[rVV10] trigonal Zr₄SeTe₇ [P3m1, #156]: density of states within about 0.4 eV of the Fermi level = 0.430 states/eV per atom, shear modulus (Hill average) = 13.21 GPa, Young's modulus (Hill average) = 34.98 GPa, elastic constant C11 = 79.34 GPa, elastic constant C12 = 30.33 GPa, elastic constant C13 = 14.42 GPa
[optB88-vdW] Cu3Au-type MnPt₃, ferromagnetic (111) planes stacked antiferromagnetically: density of states within about 0.4 eV of the Fermi level = 1.019 states/eV per atom, largest spin moment on one atom = 3.715 μB, energy relative to the ferromagnetic start = 183.3 meV per Mn atom; vs measured: MnPt3 (Cu3Au type, Pm-3m): ordered moment = 3.6 μB (for Mn, 77 K, atomically ordered)
[DFT-LDA] orthorhombic Ce₂SnS₅ [Pbam, #55], +1% (100) biaxial strain, out-of-plane dimension fixed (remark: doubtful): density of states within about 0.4 eV of the Fermi level = 1.210 states/eV per atom, spin polarisation near the Fermi level = 64.72 %
[DFT (PBEsol)] orthorhombic manganese disulphide [Pnma, #62], -0.8% isotropic strain within the (001) plane: density of states within about 0.4 eV of the Fermi level = 0.486 states/eV per atom, largest spin moment on one atom = 2.041 μB, energy relative to the unstrained cell = 0.988 meV/atom, mean in-plane stress, positive in tension = -1.251 GPa; vs measured: unstrained MnS2 (pyrite, Pa-3): ordered moment = 5 μB (for Mn)